We ran DFT (PBE) on antifluorite sodium selenide and found that its computed band gap E_g is 2.3 eV.